Compound & Space group & System & Theory & Film thickness (nucleus to nucleus) [Å] & Shortest nearest-neighbor distance [Å] \\
\hline
(010) laurionite-type SrHOI surface & - & 4.2-Å-thick slab & HSE & 4.490 & 0.956 \\
(100) Fr$_2$PtH$_2$ surface & I4/mmm & 6.6-Å-thick slab & r²SCAN & 4.349 & 1.660 \\